At the optB88-vdW//rev-vdW-DF2 level, CH$_{3}$CH$_{2}$OH adsorbed on Mo(110) in the presence of 1.7 preadsorbed ethylbenzene molecules per nm² (1.75 nm² cell, PhEt: ethylbenzene) (remark: the same calculation in rev-vdW-DF2 missed its lab check on clean surfaces; the search may have missed a lower arrangement of the layer; the clean surface's cell may differ in width) shows a change in adsorption energy relative to the clean surface (positive = weaker binding) of 0.15 eV.
At the r2SCAN+rVV10//rev-vdW-DF2 level, HI adsorbed on Ru(0001) precovered with 2.9 tmm per nm² (1.02 nm² cell, tmm: trimethylenemethane) (remark: the same calculation in rev-vdW-DF2 missed its lab check on clean surfaces; an adsorbed state may be short-lived; it binds differently on the clean surface) shows a change in adsorption energy relative to the clean surface (positive = weaker binding) of 0.66 eV.
At the RPBE//rev-vdW-DF2 level, CH$_{3}$CH$_{2}$I(ads) on Rh(111) with an initial acetylacetonate coverage of 1.9 per nm² (1.57 nm² cell, acac: acetylacetonate) (remark: the same calculation in rev-vdW-DF2 missed its lab check on clean surfaces; the clean surface's cell may differ in width) shows a change in adsorption energy relative to the clean surface (positive = weaker binding) of 0.54 eV.